First-principles data

DFT (r2SCAN) predicts that Zr2Sn(001) [Pnma] (4.6 Å slab) has a surface energy of 1.69 J m-2.

DFT-PBEsol predicts that the (11-20) surface of Zr2VC [P63/mmc] (6.4 Å film) has a surface energy of 1.72 J m-2.

hybrid DFT (HSE06) predicts that TaIr(101) [I41/amd] (10.6 Å slab) (remark: doubtful: it includes the strain energy of another functional's geometry) has a surface energy of 3.35 J m-2.

PBEsol+D3 predicts that Cs2SiH6(11-20) [P-3m1] (8.6 Å slab) (remark: doubtful: it includes the strain energy of another functional's geometry) has a surface energy of 0.43 J m-2.

MACE-MPA-0 (machine-learned potential) predicts that YGa3Al2(11-20) [P-3m1] (4.5 Å slab) has a surface energy of 0.77 J m-2.

DFT (r2SCAN) predicts that the (110) surface of Co2NiGa3 [P4/mmm] (7.9 Å film) has a surface energy of 1.42 J m-2.

DFT-PBEsol predicts that NaSrAs(110) [F-43m] (10.1 Å slab) has a surface energy of 0.56 J m-2.

SOGGA predicts that CoAl6Ge2(10-10) [P-62m] (23.0 Å slab) (remark: doubtful: it includes the strain energy of another functional's geometry) has a surface energy of 1.02 J m-2.

DFT (r2SCAN) gives TaFeGe(11-20) [P63mc] (6.1 Å slab) a surface energy of 1.98 J m-2.

MACE-MPA-0 (machine-learned potential) predicts that BaMgAg(001) [Pnma] (13.5 Å slab) has a surface energy of 0.41 J m-2.

hybrid DFT (HSE06) predicts that pentacopper silicide(10-10) [P-62m] (15.2 Å slab) (remark: doubtful: it includes the strain energy of another functional's geometry) has a surface energy of 1.38 J m-2.

hybrid DFT (HSE06) predicts that Ti2ZnAl(110) [P4/mmm] (7.9 Å slab) (remark: doubtful: it includes the strain energy of another functional's geometry) has a surface energy of 1.88 J m-2.

DFT-PBEsol gives CaPt2GaSn(100) [P4/nmm] (8.5 Å slab) a surface energy of 1.01 J m-2.

r2SCAN+SOC predicts that PtAuAgZn(110) [P4mm] (8.1 Å slab) (remark: doubtful: it includes the strain energy of another functional's geometry) has a surface energy of 1.35 J m-2.

DFT (LDA) gives bcc chromium(311) (6.4 Å slab) (remark: doubtful: it includes the strain energy of another functional's geometry) a surface energy of 4.29 J m-2. In the lab, Cr (Im-3m) shows a mean surface energy of 2.3 J/m² (at the melting point).

DFT (r2SCAN) predicts that BaSr2Au6(10-10) [P6/mmm] (21.4 Å slab) has a surface energy of 0.79 J m-2.

SevenNet-l3i5 (machine-learned potential) gives Zr3Mn2Zn(110) [P4/mmm] (4.5 Å slab) a surface energy of 1.29 J m-2.

vdW-DF3-opt1 predicts that Cs2PtH4(100) [P42/mnm] (12.2 Å slab) (remark: doubtful: it includes the strain energy of another functional's geometry) has a surface energy of 0.24 J m-2.

DFT (r2SCAN) predicts that MgScHf(100) [P4/nmm] (9.5 Å slab) has a surface energy of 1.44 J m-2.

DFT (r2SCAN) predicts that ordered FeGa0.2Al0.8(110) [P4/mmm] (4.0 Å slab) (remark: doubtful: the reference from which the result counts may be unsound) has a surface energy of 1.20 J m-2.

DFT-PBEsol predicts that the (010) surface of Sc3As2S [Immm] (8.0 Å film) has a surface energy of 0.74 J m-2.

hybrid DFT (HSE06) predicts that the (100) surface of ScAu3 [Pmmn] (7.2 Å film) (remark: doubtful: it includes the strain energy of another functional's geometry) has a surface energy of 1.09 J m-2.

r2SCAN+SOC gives Y6As5Bi(010) [C2/m] (18.6 Å slab) (remark: doubtful: it includes the strain energy of another functional's geometry) a surface energy of 1.53 J m-2.

hybrid DFT (HSE06) gives La8AuZn2(100) [C2/m] (9.0 Å slab) (remark: doubtful: it includes the strain energy of another functional's geometry) a surface energy of 0.93 J m-2.